DFT results

Compound & Space group & Theory & Total magnetic moment per atom [μ_B/atom] \\
\hline
tetragonal Mn$_{4}$Mo$_{3}$O$_{13}$ & I$\bar{4}$2m, no. 121 & DFT (PBE) & 0.00 \\
monoclinic RuP$_{4}$H$_{4}$ & C2/c, no. 15 & DFT (r2SCAN) & 0.00 \\